a-InGaZnO4 at a low density of 5.53 g/cm³, In atom (bonded to 5 O and 1 H; to 6 O without the defect; 1.95 Å from the defect) at an O vacancy holding one H (charge +1; as H on metal; the missing O was bonded to 2 In and 1 Ga; nearest metals In at 2.1 Å, In at 2.2 Å, Ga at 2.9 Å, Zn at 3.8 Å and Zn at 4.1 Å) by HSE06 on r²SCAN geometries (remark: such values missed their lab check, which had only other elements; a learned potential made the glass) => ¹¹⁵In nuclear quadrupole coupling constant (C_Q) 250 MHz